Calculated properties

SnSi2Ge3 in P3m1, neutral Sn vacancy, 24-atom cell, from the pure elements; GGA-PBE; defect formation energy: 1.68 eV
In3Al3P2Sb4 in P3m1, #156, neutral missing indium atom (next to 4 Sb), 36-atom cell, from the pure elements; DFT-LDA (remark: doubtful: it includes the strain energy of another functional's geometry); defect formation energy: 2.04 eV